Formula	Space group	Method	Lattice constant a [Å]	Lattice constant b [Å]	Lattice constant c [Å]	Density [g/cm³]	Mean distance to the nearest neighbour [Å]	Shortest distance from Zn to its first shell of neighbours [Å]
ordered Hg0.2Zn0.8S0.6Se0.4	Imm2	HSE06 hybrid DFT	3.973	3.973	28.31	5.324	2.413	2.366